We ran GGA-PBEsol on Sc2GaN3 (I4/mmm) and found that its bulk modulus B is 210 GPa.
We ran GFN1-xTB (tight binding) on NiC6 (P6/mmm) (remark: without LO-TO splitting) and found that its top zone-centre optical mode is 1434 cm^-1.
When AlGa2InO6 (Cm) (+1.6% biaxial strain parallel to (001)) is calculated with PBE+D3(BJ), the theoretical band-gap energy is 1.53 eV.
We ran LDA on YScAl2N4 (Pmm2) and found that its electron effective mass m* is 0.33 mₑ.
We ran GGA-PBEsol on FeNiSbBr (P3m1) and found that its volume is 17.3 Å3/atom.
We ran r²SCAN on TiPbSr2O6 (Fm-3m) and found that its electron effective mass m* is 0.37 mₑ.
We ran GGA-PBEsol on GaAlPAs (Pmm2) (+0.5% biaxial strain in the (001) plane) and found that its lowest optical-branch frequency at the BZ center (negative for an imaginary mode) is 59.13 cm^-1, its ε∞ (isotropic average) is 10.54 and its static refractive index n(0) averaged over directions is 3.246.
We ran r²SCAN on HgCd2S2Se (Cm) (remark: without LO-TO splitting) and found that its top zone-centre optical mode is 282 cm^-1.